DFT results

Compound, Method, Result
WCl₄ + HCl abstraction channel of the gas-phase H + WCl₅ reaction, ωB97X-D3(BJ), Hirshfeld partial charge on the W atom of the first product 0.48 e; H–Cl internuclear separation for the new bond in the second-listed product 1.28 Å; BO_Mayer(H–Cl) of the new bond in product 2 0.99
gas-phase reaction between WF₆ and SiH₃ yielding WF₅ and SiH₃F by abstraction, ωB97X-D3(BJ), Hirshfeld partial charge on the W atom of the first product 0.94 e; Si–F internuclear separation for the new bond in the second-listed product 1.61 Å; BO_Mayer(Si–F) of the new bond in product 2 1.06; Hirshfeld charge of the silicon atom in the second product 0.43 e